Formula, Case, Theory, Remark, Result
CH3C(C)CHC(CH3)CH2O + O → CH3C(C)CHC(CH3)CHO + OH reaction with all species adsorbed on Ru(10-11), -, rev-vdW-DF2, not checked against measurements, reaction energy (each species adsorbed separately) -0.20 eV
"a-Si2N2O surface with 1.7 NH2 nm⁻², 3.4 OH nm⁻² and 3.4 NH nm⁻²", "reaction MoF6 → MoF5* + F* (opening one of the surface's Si-N bonds), supercell area of 1.18 nm²", rev-vdW-DF2//r2SCAN+rVV10, not checked against measurements; its edge-sharing tetrahedra may be unusually reactive; one patch of a glass that a learned potential made; the slab has a lower form, reaction energy (from the separated reactants to the adsorbed products) -1.34 eV
"splitting of an adsorbed O2 molecule into 2 O adatoms on O-precovered Rh(111), initial O coverage 9.9 nm⁻²", A = 1.01 nm², optB88-vdW//rev-vdW-DF2, "not checked against measurements; the layer rearranges into a higher form than its reference, and a lower one may exist; the search may have missed a lower arrangement of the layer", reaction energy (each species adsorbed separately) -1.18 eV
CCHCHCO* → CHCHC* + CO* on Ir(211), -, r2SCAN+rVV10//rev-vdW-DF2, not checked against measurements, reaction energy (each species adsorbed separately) -1.48 eV
fluorosilicate glass (SiOF) with 7 atomic percent fluorine (model composition Si36F8O68), "reaction Si-O + NH3 → Si-NH2 + H-O of one molecule with one Si-O bond, site-averaged over 3 representative bonds", r2SCAN+rVV10, this method missed its lab check on reaction energies; the glass is a bond-switching model, "reaction energy (from the free gas and the empty glass, negative if favourable) 0.76 eV"
clean (110) surface of molybdenum, "reaction Ru(EtCp)2 → C14H17Ru* + H* (by C-H scission; Ru(EtCp)2 = bis(ethylcyclopentadienyl)ruthenium), supercell area of 1.12 nm²", optB88-vdW//r2SCAN+rVV10, not checked against measurements, "reaction energy (from the separated reactants to the adsorbed products, with the surface annealed) -3.70 eV"
SiBr3I* decomposition to SiBr3* + I* on the Si termination of C49-TiSi2(021) in the a < c < b cell setting, -, RPBE//rev-vdW-DF2, not checked against measurements, reaction energy (each species adsorbed separately) -1.05 eV
a-SiO2 (4.1 OH/nm²), "reaction OH* + BuSH → SBu* + H2O (BuSH = butanethiol), supercell area of 1.45 nm²", rev-vdW-DF2//r2SCAN+rVV10, not checked against measurements; one patch of a glass that a learned potential made; the slab has a lower form, reaction energy (from the separated reactants to the adsorbed products) 0.26 eV; reaction energy (from the separated reactants to the separated products) 0.31 eV; desorption energy of the gaseous product 0.06 eV
"H-transfer step from adsorbed CH3C(CH2)NH2 to the Cu(111) surface, CH3C(CH2)NH2* → CH3C(CH2)NH* + H*", -, optB88-vdW//rev-vdW-DF2, not checked against measurements, reaction energy (each species adsorbed separately) 0.35 eV
SrTiO3 with an amorphous structure, "reaction Sr-O + H2O → Sr-OH + H-O of one molecule with one Sr-O bond, one representative site: d(Sr–O) = 2.65 Å, attacked Sr neighbors 7 O, leaving O neighbors 1 Ti + 3 Sr, ∠Sr–O–X = 101°, 116°, 125° from this bond", r2SCAN on r2SCAN+rVV10 geometries, the same calculation in r2SCAN+rVV10 missed its lab check on reaction energies; a learned potential made the glass; other bonds change too; the search is unsure in glasses with a metal, "reaction energy (from the free gas and the empty glass, negative if favourable) -0.30 eV"
SiH3I* → SiH3* + I* on the Si-terminated tetragonal WSi2(112) surface, -, optB88-vdW//rev-vdW-DF2, not checked against measurements, reaction energy (each species adsorbed separately) -1.31 eV
surface reaction Al(CH3)2Cl2* + Ti(CH3)Cl2* ⟶ Ti(CH3)2Cl2* + Al(CH3)Cl2* on the Al-terminated Al3Ti(110) slab, -, RPBE//rev-vdW-DF2, this method puts whole depositions too far uphill, reaction energy (each species adsorbed separately) -0.24 eV
transfer of one CH3CH(CH2)CH3 ligand from adsorbed Sc(CH3CH(CH2)CH3)I2 onto the Al/Sc-terminated Al3Sc(111) surface to leave adsorbed ScI2, -, rev-vdW-DF2, this method puts whole depositions too far uphill, reaction energy (each species adsorbed separately) 0.25 eV
CH3C(C)CH3(ads) → CH3C(C)CH2(ads) + H(ads) on Al-terminated γ-TiAl(110), -, rev-vdW-DF2, not checked against measurements, reaction energy (each species adsorbed separately) -0.12 eV
a-Si3N4 surface at coverages of 4.3 nm⁻² for F and 4.3 nm⁻² for NH, "reaction MoCl5 → MoCl4* + Cl* (opening one of the surface's Si-N bonds), supercell area of 1.16 nm²", r2SCAN+rVV10, not checked against measurements; its edge-sharing tetrahedra may be unusually reactive; one patch of a glass that a learned potential made; the slab has a lower form, reaction energy (from the separated reactants to the adsorbed products) -0.86 eV
reaction (Cp)* → CHCHCHCHCH* on Si-terminated CoSi2(111), -, RPBE//rev-vdW-DF2, not checked against measurements, reaction energy (each species adsorbed separately) 0.03 eV
bond-breaking step that turns adsorbed Ti(NH3)Br into adsorbed Ti(NH3) plus bromine adatom on N/Ti-terminated TiN(100), -, RPBE//rev-vdW-DF2, this method puts whole depositions too far uphill, reaction energy (each species adsorbed separately) 1.06 eV
the reaction CH3NCH2* → CH3NCH* + H* on Ni/Si-terminated NiSi(010) (axes b < a < c), -, r2SCAN+rVV10//rev-vdW-DF2, not checked against measurements, reaction energy (each species adsorbed separately) 0.21 eV
Si0.5Ge0.5(100)-(2×1) slab with every dimer atom bonded to a single H, "etch step (*Ge)2(*SiH)GeH + H(g) → (*Ge)(*SiH)GeH2 + *Ge• (H• breaking the Ge-Ge back bond), cell area 1.22 nm²", HSE06-D3(BJ)//r2SCAN+rVV10 with a CCSD(T) cluster correction, not checked against measurements; one random arrangement of the alloy, reaction energy (from the separated reactants to the product) -0.97 eV
hydroxylated m-ZrO2(-111) surface (4.5 bridging OH/nm²), "reaction [C2H3O2]* + MoCl5 → Cl* + [C2H3O2]MoCl4* at a full inhibitor layer of acetic acid (bound by AcOH + OH* → C2H3O2* + H2O; 4.5 per nm²), less one molecule per cell,, supercell area of 1.33 nm²", r2SCAN+rVV10, not checked against measurements; in the adsorbed product the ligand only bridges to the surface, reaction energy (from the separated reactants to the adsorbed products) -1.14 eV
reaction ScCl* → Sc* + Cl* on Sc/Si-terminated ScSi(010) (axes c < a < b), -, r2SCAN+rVV10//rev-vdW-DF2, this method puts whole depositions too far uphill; the program warned about an electronic state, reaction energy (each species adsorbed separately) 0.74 eV
the reaction cyclo[C(CH2CH3)(SiI2)CHCHCHCH]* → (EtCp)* + SiI2* on Si-terminated IrSi(011) (axes b < a < c), -, rev-vdW-DF2, not checked against measurements, reaction energy (each species adsorbed separately) 0.13 eV
2×1 reconstruction of the clean Si(001) surface, "reaction Ga(C2H5)3(g) → Ga(C2H5)2* + C2H5* (dissociative adsorption; the two halves go to facing atoms of two dimer rows) at whichever two nearby dimer atoms give the lowest path (bare Si and bare Si), surface supercell of 2.36 nm²", rev-vdW-DF2//r2SCAN+rVV10, "not checked against measurements; a state with two lone dangling bonds may have a lower, spin-polarized form", reaction energy (from the separated reactants to the product) -2.48 eV
reaction SiF* + H* → HF* + Si* on Si-terminated Mo3Si(110), -, rev-vdW-DF2, not checked against measurements, reaction energy (each species adsorbed separately) 0.96 eV